DFT results

1. Hg1 Te3 Zn2 in Cc, #9, (010) surface, 13.2 Å film: PBEsol ionization potential (IP) 5.0 eV
2. MgCu2Se2, (11-20) film, about 8 Å thick (on the ordered crystal's own axes): PBEsol ionization potential (IP) 4.8 eV
3. Br6 Ge2 Pb1, neutral Pb-on-Ge antisite in a sheet, 27-atom cell: LDA ionization potential (IP) 7.0 eV
4. Cd1 O3 Zn2 in I4/mmm, #139, (110) surface, 9.0 Å film: r²SCAN ionization potential (IP) 5.0 eV
5. ordered CaCuP0.5As0.5 in P-6m2, #187, (11-20) surface, 4.1 Å film: N12-SX ionization potential (IP) 4.0 eV
6. MgZn2P2, (11-20) film, about 8 Å thick (on the ordered crystal's own axes), with Cd for the outermost Zn: HISS+SOC ionization potential (IP) 4.8 eV
7. Cl2 Cs2 F4 Se1 in I4/m, #87, (101) surface, 17.4 Å film: HSE06 ionization potential (IP) 6.7 eV
8. ordered PbSn2S1.5Se1.5 in P-3m1, #164, (10-10) surface, 7.2 Å film: PBEsol ionization potential (IP) 4.9 eV